DFT results

Sb$_4$Se$_5$S, two-dimensional (2D) nanosheet / PBE+D3 / ionization potential (IP): 5.23 eV
monoclinic BaNCSCl (010) surface (space group P2$_1$/m), 9.1 Å thick / PBEsol+D3(BJ) / ionization potential (IP): 5.71 eV
carbon (C), Li substitutional (Li$_{\mathrm{C}}$) in a sheet, with 2.08% lithium / DFT-r2SCAN (remark: doubtful) / ionization potential (IP): 4.50 eV
rhombohedral CsLuS$_2$ (11$\bar{2}$0) surface (space group R$\bar{3}$m), 8.1 Å thick / RPBE / ionization potential (IP): 4.11 eV
BaAg2SnSe4 (space group I222), (001) surface, 12.9 Å film / DFT-PBE / ionization potential (IP): 4.83 eV
Ge4Si (space group C2/m), (100) surface, 11.5 Å film, hydrogen-capped / HSE06@PBE / ionization potential (IP): 4.95 eV
monoclinic HfSSe (space group Cm), two-dimensional (2D) nanosheet, number of layers: 1 / DFT-PBE / ionization potential (IP): 6.08 eV
γ-YPS (010) surface, 5.4 Å thick / rev-vdW-DF2 / ionization potential (IP): 6.50 eV
tetragonal zirconium orthogermanate (ZrGeO$_4$) (space group I$\bar{4}$m2), (100) surface, 7.6 Å thick / DFT-HSE06 / ionization potential (IP): 7.78 eV
orthorhombic In$_2$Ga$_3$P$_5$ (100) surface (space group Imm2), 6.0 Å thick / WC / ionization potential (IP): 5.37 eV
gallium sesquioxide (Ga$_2$O$_3$), film with its surfaces parallel to the (0001) planes, approximately 9 Å thick, with Y on the outermost Ga sites / HSE06@PBE / ionization potential (IP): 3.75 eV
trigonal B$_3$AlN$_4$ (11$\bar{2}$0) surface (space group P3m1), 4.0 Å thick / HSE06@PBE / ionization potential (IP): 6.13 eV
SnPt3S2Se6, sheet / DFT (LDA) (remark: doubtful) / ionization potential (IP): 5.88 eV
B1 lead monotelluride (001) surface, 19.3 Å thick / WC / ionization potential (IP): 4.57 eV [expt.: PbTe (Fm-3m): ionisation energy 5 eV (photoemission threshold)]
monoclinic InGaAlN$_3$ (001) surface (space group P2$_1$), 4.9 Å thick / DFT-r2SCAN / ionization potential (IP): 6.06 eV
GeSi5 (space group I-4m2), (100) surface, 3.9 Å film, hydrogen-capped / DFT-PBEsol / ionization potential (IP): 5.04 eV
rhombohedral GST-124 (GeSb$_2$Te$_4$) (space group R3m), two-dimensional (2D) nanosheet, number of layers: 1 / r2SCAN+rVV10 (remark: doubtful) / ionization potential (IP): 5.22 eV
beta-gallium mononitride (110) surface, 7.9 Å thick / PBEsol+D3 / ionization potential (IP): 5.71 eV [expt.: GaN (P63mc): ionisation energy 7.5 eV (p-type; sum of electron affinity and band gap)]
orthorhombic KAlTi$_2$O$_6$ (110) surface (space group Amm2), 6.4 Å thick / DFT-r2SCAN / ionization potential (IP): 3.98 eV
monoclinic KSbS$_2$ (001) surface (space group C2/c), 8.9 Å thick / DFT-r2SCAN / ionization potential (IP): 4.84 eV
HfSnO4 (space group P21/c), (010) surface, 9.6 Å film / DFT-PBE / ionization potential (IP): 7.64 eV
InSb, (110) film, about 9 Å thick, with As for the outermost Sb / PBEsol+D3 / ionization potential (IP): 4.74 eV
orthorhombic ditantalum pentoxide (Ta$_2$O$_5$) (space group Pmmn), (010) surface, 19.5 Å thick / DFT-PBE / ionization potential (IP): 5.42 eV
tetragonal MgHg$_4$Te$_5$ (100) surface (space group I$\bar{4}$m2), 4.6 Å thick / DFT-PBEsol / ionization potential (IP): 5.16 eV